Calculations on CaZn2As2 (space group P-3m1) (on the lattice of CaZn2Sb2) with PBEsol yield a nearest-neighbor distance averaged over all atoms of 2.770 angstrom and an average As-site bond length (4 nearest neighbors) of 2.656 angstrom.

Calculations on matlockite-type SrFI (cell parameters taken from BaFI) with PBEsol (remark: doubtful) yield a nearest-neighbor distance averaged over all atoms of 2.868 angstrom.

Calculations on 2H-ZnS (+1.6% (0001) biaxial strain, out-of-plane dimension fixed) with PBEsol yield a nearest-neighbor distance averaged over all atoms of 2.340 angstrom, a minimum first-shell distance around Zn of 2.340 angstrom and a maximum first-shell bond length around zinc of 2.345 angstrom.

With PBEsol, we obtain for LiAl3 (space group Pm-3m) (on the lattice of RhAl3) a nearest-neighbor distance averaged over all atoms of 2.718 angstrom and an average Li-site bond length (12 nearest neighbors) of 2.718 angstrom.

Calculations on ordered AlP0.25Sb0.75 (space group R3m) (cell parameters taken from Al4PAs3) with PBEsol yield a nearest-neighbor distance averaged over all atoms of 2.407 angstrom and an average Sb-site bond length (4 nearest neighbors) of 2.485 angstrom.

With PBEsol, we obtain for GaAs (shear strain of +2.25% between the [110] and [001] directions) a nearest-neighbor distance averaged over all atoms of 2.453 angstrom, a minimum first-shell distance around Ga of 2.453 angstrom and a maximum first-shell bond length around gallium of 2.475 angstrom.

With PBEsol, we obtain for Al2S3 (space group Cc) (remark: doubtful) a nearest-neighbor distance averaged over all atoms of 2.226 angstrom, a length of lattice vector a of 11.16 angstrom, a b lattice parameter of 6.405 angstrom, a lattice parameter c of 6.975 angstrom and an average Al-site bond length (4 nearest neighbors) of 2.270 angstrom.

Calculations on Hf2Ge (space group I4/mcm) (+1.5% (001) biaxial strain, out-of-plane dimension fixed) with PBEsol yield a nearest-neighbor distance averaged over all atoms of 2.767 angstrom, a minimum first-shell distance around Hf of 2.835 angstrom and a maximum first-shell bond length around hafnium of 3.551 angstrom.

With PBEsol, we obtain for α-Ca (shear strain of +3% between the [001] and [110] directions) a nearest-neighbor distance averaged over all atoms of 3.816 angstrom, a minimum first-shell distance around Ca of 3.816 angstrom and a maximum first-shell bond length around calcium of 3.898 angstrom.

Calculations on ZnO (-2.25% (0001) biaxial strain, out-of-plane dimension fixed) with PBEsol yield a nearest-neighbor distance averaged over all atoms of 1.941 angstrom, a minimum first-shell distance around O of 1.941 angstrom and a maximum first-shell bond length around oxygen of 1.943 angstrom.

With PBEsol, we obtain for Cu2AgTi (space group I-4m2) (cell parameters taken from TiAgAl2) a nearest-neighbor distance averaged over all atoms of 2.748 angstrom and an average Cu-site bond length (12 nearest neighbors) of 2.830 angstrom.

With PBEsol, we obtain for cubic BAs (+3% (001) biaxial strain, out-of-plane dimension fixed) a nearest-neighbor distance averaged over all atoms of 2.110 angstrom, a minimum first-shell distance around B of 2.110 angstrom and a maximum first-shell bond length around boron of 2.110 angstrom.

Calculations on CoSi (space group P213) (on the lattice of OsSi) with PBEsol yield a nearest-neighbor distance averaged over all atoms of 2.304 angstrom and an average Co-site bond length (4 nearest neighbors) of 2.355 angstrom.

Calculations on B2 NiGa (space group Pm-3m) (on the lattice of NiAl) with PBEsol yield a nearest-neighbor distance averaged over all atoms of 2.478 angstrom and an average Ga-site bond length (8 nearest neighbors) of 2.478 angstrom.

With PBEsol, we obtain for AuAl2 (space group Fm-3m) (on the lattice of AuIn2) a nearest-neighbor distance averaged over all atoms of 2.830 angstrom and an average Al-site bond length (4 nearest neighbors) of 2.830 angstrom.